Within band alignment (HSE06, as a correction to r²SCAN+rVV10), wurtz-stannite Cu2MgSiSe4 (010) is found to have a minimum band offset relative to InP (HSE06) of 0.06 eV, an Ev(InP) − Ev (HSE06, lowest-energy facet) of 0.06 eV and a HSE06 conduction band offset relative to InP for the most stable surface of 0.67 eV.

Within band alignment (HSE06, as a correction to r²SCAN+rVV10), the (0001) surface plane of CaBi2Se4 (calcium bismuth selenide) in R-3m is found to have a minimum band offset relative to InP (HSE06) of -0.55 eV, an Ev(InP) − Ev (HSE06, lowest-energy facet) of 0.30 eV and a HSE06 conduction band offset relative to InP for the most stable surface of -0.55 eV.

The (010) surface of CuHg2AlTe4 in Pmn21 was studied in band alignment (HSE06, as a correction to r²SCAN+rVV10), where its minimum band offset relative to InP (HSE06) equals -0.35 eV, its Ev(InP) − Ev (HSE06, lowest-energy facet) equals -0.35 eV and its HSE06 conduction band offset relative to InP for the most stable surface equals -0.05 eV.

Within band alignment (HSE06, as a correction to r²SCAN+rVV10), the (100) surface of Ba2PrRuO6 in C2/m (remark: from the mean of two faces 1.0 eV apart; about 0.9 eV more on a face of like energy) is found to have a minimum band offset relative to InP (HSE06) of -0.69 eV.

The (010) surface of Cu2CdSiS4 in Pmn21 was studied in band alignment (HSE06, as a correction to r²SCAN+rVV10), where its minimum band offset relative to InP (HSE06) equals 0.32 eV, its Ev(InP) − Ev (HSE06, lowest-energy facet) equals 0.32 eV and its HSE06 conduction band offset relative to InP for the most stable surface equals 0.65 eV.